First-principles data

formula & case & method & remark & net number of Mo atoms deposited per unit area per cycle at 400 °C [atoms/nm²] \\
\hline
molybdenum deposition on the (110) face of Mo by thermal ALD cycles of (η⁵-C5H4Et)2MoH2/N2H4 & doses: 10 Pa for 2 s then 100 Pa for 10 s, with 5 s purges & a mean-field microkinetic model on RPBE//rev-vdW-DF2 (worse than guessing on published processes) & this model missed its lab check; the precursor already loosens a ligand as it lands; the model has no sink for the precursor's carbon, so any that stays limits growth; saturation is unsure, as dense layers rebuild the surface; no growth of Mo, with solid Mo2C favoured; that may be false, as this functional puts deposition too far uphill; the precursor alone deposits more if its residues can form a compound; deposition starts late, within 200 more cycles & 0.00 \\